Simulation summary

Task: estimate the r2SCAN+rVV10 result for the ThNi2(10-10)/cubic GeTe(111) interface.
Answer: shortest distance across 2.33 Å and interface dipole -0.10 eV

Q: What does HSE06+SOC give for MgSe/In0.25Al0.75P0.5Sb0.5 on InP(110)?
A: The hole barrier from the first layer into the second is -1.971 eV, the computed first layer's gap is 3.533 eV and the computed second layer's gap is 1.459 eV.

Q: What does DFT (r2SCAN) give for the interface between amorphous LaO1.29N0.14 and GaN (remark: a learned potential made the glass)?
A: The insulator density is 6.147 g/cm³ and the insulator's optical permittivity is 4.568.

Q: What does r2SCAN+rVV10 with HSE06 band edges give for a film of K(110) on CaF2(111)?
A: The electron barrier is 1.67 eV.

Q: What does r2SCAN+rVV10 with HSE06 band edges give for NbRu(101) on an AgAlO2(10-10) substrate (remark: this method failed a lab check: a barrier's change between two metals on one substrate)?
A: The electron barrier is 1.02 eV and the hole barrier is 1.86 eV.

Task: estimate the r2SCAN+rVV10 result for the NbAs(101)/Zr(10-10) interface.
Answer: work of separation 3.70 J/m², shortest distance across 2.58 Å and contact potential 0.66 eV

Task: estimate the r2SCAN+rVV10 result for the HfB2(10-11)/TbAsO4(110) interface.
Answer: shortest distance across 1.45 Å and interface dipole -0.97 eV

Task: estimate the r2SCAN with HSE06 band edges result for an IrSi contact to Si(001), with Ca segregation (remark: this method failed its lab check).
Answer: electron barrier 0.53 eV and hole barrier 0.59 eV

Task: estimate the r2SCAN+rVV10 result for a film of Zr(0001) on β-silicon nitride-type Si3N4(10−10).
Answer: spacing 1.79 Å

Task: estimate the r2SCAN+rVV10 result for the Ti2O3(0001)/SrO(100) interface (remark: this method failed a lab check: work of separation).
Answer: work of separation 1.85 J/m²

Q: What does r2SCAN+rVV10 with HSE06 band edges give for a tetragonal ZrO2(100)/CoF2(100) junction?
A: The valence offset (film less substrate) is -0.23 eV and the conduction offset (film less substrate) is 0.49 eV.

Q: What does r2SCAN+rVV10 give for Pbcn V2C(010) on R-3m B(10-11) (remark: this method failed a lab check: work of separation)?
A: The work of separation is 5.00 J/m².